DFT results

Task: estimate the RPBE result for H2S adsorbed on bare CoSi2(111), ending in a Si-Co-Si trilayer (coverage 0.91 per nm², intact) (remark: at best metastable, as a reacted form is lower in r2SCAN+rVV10).
Answer: shortest bond from adsorbate S to surface Co 2.28 Å